DFT results

## cubic SrTiO3, interstitial H atom
DFT-HSE06 results
remark: The perfect crystal gains by a distortion that a defect or a carrier set off in another calculation, so it is probably unstable at 0 K, and these numbers are for the undistorted form
(+/0) CTL above the VBM: 3.34 eV
(+/0) CTL below the CBM: 0.00 eV

## half-Heusler YNiBi (F-43m, No. 216), (100) face, terminated by a half-occupied layer of Ni over YBi, from the bulk band edges
DFT-r2SCAN results
EA: 3.32 eV

## orthorhombic La4SiO8 (Pnma, No. 62), substitutional F on the O site, Wyckoff position 8d at (0.0, 0.51, 0.26)
r²SCAN with HSE06 band edges results
spectral width of the emission at T = 300 K (h⁺ capture, initial q = 0): 0.60 eV

## triclinic C22H24N4O4Zn (P-1, No. 2), missing O atom, Wyckoff site 2i, x = 0.12, y = 0.82, z = 0.14
r²SCAN+rVV10 with HSE06 band edges results
remark: further charges may be stable
(2+/0) CTL above the VBM: 0.60 eV
(2+/0) CTL below the CBM: 2.26 eV

## Cu2ScO4 (C2/c), (111) surface, ending in Cu over 2 O and, on the other side, ending in 2 O over ScO
DFT-r2SCAN results
average surface formation energy: 1.17 J m⁻²
occupied surface-state level above the bulk VBM: 0.36 eV
mean surface stress (f_xx + f_yy)/2 (tension positive): 2.7 N/m

## cubic InAl3As4 (P-43m, No. 215), missing Al atom
r²SCAN with HSE06 band edges results
N_unpaired (q = +3): 0.00
N_unpaired (q = +1): 0.00
N_unpaired (q = -1): 2
N_unpaired (q = -2): 1
N_unpaired (q = -3): 0.00

## tetragonal Ge3Si (P-4m2, No. 115), (100) face, terminated by GeSi over 2 Ge, from the bulk band edges
DFT-HSE06 results
EA: 4.16 eV

## columbite-type MgNb2O6, Mg self-interstitial, under the most favorable growth conditions for the defect
r²SCAN with HSE06 band edges results
defect formation energy at the valence band maximum (q = +2): -6.07 eV
defect formation energy at the valence band maximum (q = +1): -1.91 eV

## tetragonal MgZrN2 (I41/amd, No. 141), Zr self-interstitial
r²SCAN with HSE06 band edges results
remark: further charges may be stable
(4+/3+) CTL above the VBM: 1.57 eV
(4+/3+) CTL below the CBM: 0.02 eV
(3+/2+) CTL above the VBM: 1.58 eV
(3+/2+) CTL below the CBM: 0.01 eV
(2+/+) CTL above the VBM: 1.59 eV
(2+/+) CTL below the CBM: 0.01 eV

## trigonal Cd2TeSe (P3m1, No. 156), neutral missing Cd atom, 1b position, (x, y, z) = (1/3, 2/3, 0.47), Cd-rich chemical potential
r²SCAN+rVV10 results
formation energy without structural relaxation: 3.19 eV
net moment change: 0.0 μB

## tetragonal Sr2CaMg (P4mm, No. 99), (101) face, terminated by Ca over Sr and, on the other side, terminated by Mg over Sr
DFT-r2SCAN results
average surface formation energy: 0.51 J m⁻²
mean surface stress (f_xx + f_yy)/2 (tension positive): 0.1 N/m

## Sc2TeS2 (Immm), N on S's site
r²SCAN+rVV10 with HSE06 band edges results
remark: further charges may be stable
(+/-) CTL above the VBM: 0.06 eV
(+/-) CTL below the CBM: 1.47 eV

## orthorhombic YFeO3 (Pnma, No. 62), (001) face, terminated by O over 2 O and Y
r²SCAN+U results
change in distance of the outermost O atoms from the slab midplane on relaxation: -1.37 angstrom

## tetragonal BiOCl (P4/nmm), V on Bi's site
r²SCAN+rVV10 with HSE06 band edges results
N_unpaired (q = +2): 0.00
N_unpaired (q = +1): 1
N_unpaired (q = 0): 2
N_unpaired (q = -1): 3

## orthorhombic perovskite ScAlO3, interstitial H atom
DD-RSH-CAM results
(+/-) CTL above the VBM: 5.83 eV
(+/-) CTL below the CBM: 2.41 eV

## monoclinic Cs2Rb3Br5 (C2/m, No. 12), interstitial H atom
r²SCAN+rVV10 with HSE06 band edges results
ZPL energy for hole capture by the -1 charge state: 2.95 eV
lattice reorganization energy λ (h⁺ capture, initial q = -1): 1.00 eV
average phonon energy for hole capture in charge state -1: 13 meV
Huang–Rhys factor S (lower bound, hole capture, q = -1): 77.6
classical activation barrier to radiationless hole capture at a centre of charge -1: 0.96 eV
E_em (radiative h⁺ capture, initial charge -1): 1.96 eV